Calculated properties

the Ga2Se3 analogue of monolayer α-In2Se3 (at +2% biaxial strain, in a form with sixfold metals and the middle anion moved along a lattice vector, on the polar form's lattice) was studied in r2SCAN (remark: not checked against measurements), where its energy relative to the polar phase equals -25.63 meV per 5-atom cell.
Within PBEsol, the Ga2S3 analogue of monolayer α-In2Se3 (at -1% biaxial strain, in a form with sixfold metals and the middle anion moved along a lattice vector, on the polar form's lattice) (remark: not checked against measurements) is found to have an energy relative to the polar phase of 117.88 meV per 5-atom cell.
an α-In2Se3-type monolayer of In2S3 (in a form that is polar, but stacked as AbBaC, on its own relaxed lattice) was studied in PBEsol (remark: not checked against measurements), where its energy relative to the polar phase equals 6.19 meV per 5-atom cell.
Within r2SCAN+rVV10, an α-In2Se3-type monolayer of In2Se3 (at +2% biaxial strain, in a form with sixfold metals and the middle anion moved along a lattice vector, on the polar form's lattice) (remark: not checked against measurements) is found to have an energy relative to the polar phase of 60.64 meV per 5-atom cell.